When the Si_Ga-O_As complex in cubic gallium monoarsenide (charge +1, spin 1/2, about C1 symmetry, nucleus: As with 4 Ga at 2.44 to 2.45 Å, 2.45 Å from the atom with the most spin) is calculated with HSE06 (remark: this charge is never the stable one), the arsenic-75 quadrupolar coupling constant CQ is 18.4 MHz, the η is 0.74, the atomic spin population (Voronoi partitioning) is 0.068 electrons, the net s-electron spin within the atom's projector augmented-wave sphere is 0.004 electrons, the p-projected spin magnetization within the atom's PAW sphere is 0.028 electrons and the d-orbital spin population in the atom's PAW sphere is 0.002 electrons.